r²SCAN gives a (110)-oriented tetragonal Pd1 Rh2 Ru1 surface (P4/mmm, no. 123) (3.8 Å film) a work function φ of 5.05 eV.

HISS gives a (110)-oriented Heusler GdPd2In surface (9.5 Å film) a work function φ of 3.31 eV.

PBEsol gives a (110)-oriented tetragonal Se4 Ti5 surface (I4/m, no. 87) (13.6 Å film) a work function φ of 3.61 eV.

PBEsol predicts that the (110) surface of Sc4AsSe4 (I4/m) (6.0 Å film) has a work function φ of 3.85 eV.

r²SCAN predicts that a (10-10)-oriented hexagonal C1 N2 Nb3 surface (P-62m, no. 189) (8.9 Å film) has a work function φ of 4.02 eV.

PBEsol gives Ti incorporated on the Hf sublattice (Ti_Hf) in a sheet of ordered Hf0.5Zr0.5STe (1 in 6) a work function φ of 5.04 eV.

HSE06 predicts that a (100)-oriented orthorhombic Cu5 In1 surface (Cmmm, no. 65) (7.6 Å film) has a work function φ of 4.33 eV.

PBEsol gives a film with its surfaces parallel to the (110) planes of As1 Mn2 (about 8 Å thick, with Co for the outermost Mn) (remark: doubtful) a work function φ of 4.84 eV.